Computed values

* (110) surface of GaAs capped with one OH on each top-layer Ga and one H on each top-layer As, etch step *Ga + *OH + HCl(g) + H2O(g) → *Ga-Cl + H2O(g) + H2O(g) (HCl turning OH into H2O, with H2O as the proton's relay), 1.35 nm² surface cell: rev-vdW-DF2//r²SCAN+rVV10 (remark: not checked against measurements; the surface is metastable, as it has a lower form) co-adsorption energy of both molecules before reaction (negative if bound) -1.08 eV, reaction energy (from the separated reactants to the separated products) -0.52 eV, reaction energy (from the separated reactants to the separated products, at the best site found) -0.77 eV, reaction energy (from the separated reactants to the adsorbed products, before desorption) -1.77 eV
* OH-terminated α-cristobalite SiO2(101), 4.9 single SiOH/nm², reaction O-Fe(iPr-amd)* + H2O + H2O → O-Fe(OH)* + HiPr-amd + H2O (co-reactant's ligand exchange; following O-H* + Fe(iPr-amd)2 → O-Fe(iPr-amd)* + HiPr-amd; the grafted Fe is bonded to one O and one OH of the surface; iPr-amd = N,N'-diisopropylacetamidinato), 1.63 nm² surface cell: r²SCAN+rVV10 (remark: not checked against measurements) co-adsorption energy of both molecules before reaction (negative if bound) -1.43 eV, reaction energy (from the separated reactants to the separated products) 0.67 eV, reaction energy (from the separated reactants to the separated products, at the best site found) 0.37 eV, reaction energy (from the separated reactants to the adsorbed products, before desorption) -1.48 eV, desorption energy of both gaseous products 2.14 eV
* Ge(100)-(2×1), with one H on each dimer atom, etch step (*Ge)2Ge(OH)2 + H2O(g) + H2O(g) → (*Ge)Ge(OH)3 + *GeH + H2O(g) (H2O breaking the Ge-Ge back bond, with a second H2O as the proton's relay; once the site has reacted with 1 H2O), 1.28 nm² cell: HSE06-D3(BJ)//r²SCAN+rVV10 with a ωB97M-V cluster correction (remark: not checked against measurements) co-adsorption energy of both molecules before reaction (negative if bound) -0.99 eV, reaction energy (from the separated reactants to the separated products) 0.15 eV, reaction energy (from the separated reactants to the adsorbed products, before desorption) -0.12 eV, desorption energy of the gaseous product 0.27 eV
* amorphous Ta2O5 with 4.7 OH per nm², etch step *Ta + *OH + HF(g) + H2O(g) → *Ta-F + H2O(g) + H2O(g) (HF turning OH into H2O, with H2O as the proton's relay), at a site with one Ta that starts bonded to O at 1.88, O at 1.89, O at 1.90, O at 1.91 and O at 2.05 Å, 1.27 nm² cell: r²SCAN+rVV10 (remark: not checked against measurements; one patch of a glass that a learned potential made; the surface is metastable, as it has a lower form) co-adsorption energy of both molecules before reaction (negative if bound) -1.58 eV, reaction energy (from the separated reactants to the separated products) -0.41 eV, reaction energy (from the separated reactants to the separated products, at the best site found) -0.57 eV, reaction energy (from the separated reactants to the adsorbed products, before desorption) -2.05 eV
* amorphous Si2N2O surface with 1.7 NH2/nm², 3.4 OH/nm² and 3.4 NH/nm², etch step (*N)(*O)2Si(NH2) + HF(g) + HF(g) → (*O)2SiF(NH2) + *NH + HF(g) (HF breaking the Si-N back bond, with a second HF as the proton's relay), central Si with r(Si–O) = 1.63, 1.64 Å and r(Si–N) = 1.71, 1.72 Å before reaction, scissile bond 1.72 Å, A_cell = 1.18 nm²: RPBE//r²SCAN+rVV10 (remark: not checked against measurements; one patch of a glass that a learned potential made; one site of one small amorphous model; the surface is metastable, as it has a lower form) co-adsorption energy of both molecules before reaction (negative if bound) -1.02 eV, reaction energy (from the separated reactants to the separated products, at the best site found) -0.09 eV
* Si0.5Ge0.5(100) terminated by Si(OH)–Ge(H) dimers, on alternate sides of the row, etch step (*Ge)(*GeH)(*Si)Si(OH) + HF(g) + HF(g) → (*Ge)(*GeH)(*Si)SiF + HF(g) + H2O(g) (HF replacing OH, with a second HF as the proton's relay), initial bond lengths at one Si site: Si–O 1.66 Å, Si–Si 2.37 Å, Si–Ge 2.39 and 2.46 Å, cell area 1.22 nm²: rev-vdW-DF2//r²SCAN+rVV10 (remark: not checked against measurements; one random arrangement of the alloy) co-adsorption energy of both molecules before reaction (negative if bound) -1.07 eV, reaction energy (from the separated reactants to the separated products) -0.39 eV, reaction energy (from the separated reactants to the adsorbed products, before desorption) -1.16 eV, desorption energy of both gaseous products 0.77 eV